DFT results

The reaction O-H* + InMe2(dmp) → O-InMe(dmp)* + CH4 (first ligand exchange; dmp = 3-dimethylaminopropyl) on SiO2(101) (α-cristobalite, 4.9 single silanols/nm²) (A_cell = 1.63 nm²) was studied in r²SCAN+rVV10 (remark: this method missed its lab check on barriers; includes a rearrangement after desorption), where its overall barrier E_b (biggest climb from any state to a downstream state, up to and including desorption) equals 0.65 eV.